Q: What does PBE give for SiGeO<sub>4</sub> (P6<sub>3</sub>)?
A: The ΔH<sub>f</sub> is -2.2 eV per atom.

Task: estimate the PBEsol result for NiCo (11-20) (R-3m) (7.3 Å thick film).
Answer: theoretical band gap E<sub>g</sub> 0.0 eV

Task: estimate the PBE result for rock salt SrTe (110) (Fm-3m) (4.8 Å thick film).
Answer: avg. NN distance r<sub>NN</sub> 3.176 angstrom, vertical distance between the film's topmost and bottommost nuclei 2.610 angstrom and min. internuclear distance 3.176 angstrom

Q: What does LDA give for InN (F-43m) (remark: doubtful: it includes the strain energy of another functional's geometry)?
A: The ΔH<sub>f</sub> is -0.2 eV per atom.
As measured, InN (P63mc) has a formation enthalpy of -4.8 kcal/mol (298 K).

Task: estimate the PBEsol result for a Pb substitutional on Ga (site 3 of 4) in AlGa<sub>2</sub>Li<sub>2</sub>Ge (P1) (1 in every 8 substituted).
Answer: mean density of states in a window of roughly ±0.4 eV centred on E<sub>F</sub> 0.221 states/eV per atom

Task: estimate the PBE result for Ga2SeS (Pmn21).
Answer: static relative permittivity 12

Q: What does r2SCAN give for TaTiC<sub>2</sub> (110) (P4/mmm) (6.6 Å thick film)?
A: The avg. NN distance r<sub>NN</sub> is 2.147 angstrom, the vertical distance between the film's topmost and bottommost nuclei is 4.513 angstrom and the min. internuclear distance is 2.079 angstrom.

Task: estimate the PBE+D3(BJ) result for TiBr3Cl (P2) (remark: doubtful).
Answer: average electron effective mass 2.57 m_0